Calculated properties

Calculations on ordered Hg0.75Zn0.25Se0.5Te0.25S0.25 in No. 6 with LDA yield a Hg3ZnSe2Te2–Hg3ZnSe2S2 mixing energy (Pm endmembers as reference) of 18.76 meV/atom.